First-principles data

Formula	Space group	Case	Theory	Remark	c-axis component of the lattice thermal conductivity tensor at 300 K [W m⁻¹ K⁻¹]	measured
AlB₂N₂P	I-4m2, no. 119	at 10 GPa	r2SCAN meta-GGA	doubtful	75.78	-
ordered ZnS₀.₄Se₀.₆	R3m, no. 160	-	DFT (PBEsol)	doubtful	11.08	-
r-boron nitride	-	-	rev-vdW-DF2	doubtful	7.310	BN (hexagonal (α-BN), P63/mmc): thermal conductivity 2.9 W/(m K) (along c)
MgPb₂S₂Se	I4/mmm, no. 139	at 4 GPa	DFT (PBEsol)	doubtful	2.549	-